First-principles data

compound & space group & system & theory & remark & result \\
\hline
monoclinic ordered InSe$_{0.75}$S$_{0.25}$ & Pm & 2D form, 1-layer & r2SCAN+D3(BJ) & doubtful & electron affinity 4.27 eV \\
cubic MgZrCo$_2$ (1 1 0) surface & Fm$\bar{3}$m & 4.3 Å slab & r2SCAN+rVV10 & - & surface energy 2.08 J/m2 \\
orthorhombic SrYAgSTe$_2$ (0 1 0) surface & Cmcm & 21.4 Å slab & r2SCAN meta-GGA & - & ionization potential 3.65 eV \\
hexagonal ordered W$_{0.75}$Mo$_{0.25}$Se$_2$ & P$\bar{6}$m2 & sulfur substituting for selenium (SSe) (site 4 of 4), site fraction 1/24 & HSE06+D3(BJ) & doubtful: it includes the strain energy of another functional's geometry & substitution energy -0.54 eV \\
TaMo$_2$S$_6$ & - & neutral molybdenum vacancy defect (VMo) (site 1 of 2) in a sheet, 27-atom supercell, referenced to the pure elements & DFT-LDA & doubtful: it includes the strain energy of another functional's geometry & formation energy 6.94 eV \\
tetragonal ordered Sr$_{0.5}$Ca$_{1.5}$Zn & P4mm & neutral calcium vacancy defect (VCa) (13-fold site), supercell size: 24 atoms & HSE06 hybrid DFT & - & density of states within about 0.4 eV of the Fermi level 0.722 states/eV per atom \\
monoclinic Ba$_2$SiSe$_4$ & P2$_1$/m & - & MACE-MPA-0 (machine-learned potential) & - & formation energy -1.47 eV/atom \\
rhombohedral ScPt$_3$Ga$_3$ (0001) surface & R$\bar{3}$ & 11.7 Å slab & r2SCAN+rVV10 & - & density of states within about 0.2 eV of the Fermi level 0.265 states/eV per atom \\
SnPd7Te8 & Cm & far pair & HSEsol & - & density of states within about 0.4 eV of the Fermi level 0.457 states/eV per atom \\
orthorhombic La$_3$Ir & Pnma & - & r2SCAN+D3(BJ) & - & density of states within about 0.4 eV of the Fermi level 1.089 states/eV per atom \\
cubic Mg$_7$Sb & Fm$\bar{3}$m & - & r2SCAN meta-GGA & - & density of states within about 0.4 eV of the Fermi level 0.366 states/eV per atom \\
cubic La$_3$S$_4$ & I$\bar{4}$3d & - & HSE06 hybrid DFT & doubtful: the average over energy may be far from the value at the Fermi level itself, and can even change the other way & density of states within about 0.4 eV of the Fermi level 0.573 states/eV per atom \\